Simulation summary

1. methylated a-SiO2 (SiOCH model) with 2.8 Si-CH3 and 1.4 OH per nm², RuO4 adsorbed on a full inhibitor layer of butyl(dimethylamino)dimethylsilane (bound by SiMe2(nBu)(NMe2) + H* → SiC6H15* + C2H7N; 0.7 per nm²), 1.45 nm² supercell, gas pressure 10 Pa: transition-state theory on optB88-vdW//r2SCAN+rVV10 (remark: not checked against measurements; one patch of a glass that a learned potential made; the slab may have a lower form; with estimated vibrations) log10 of the equilibrium fractional coverage by the intact molecule at 250 °C, ignoring reactions -6.9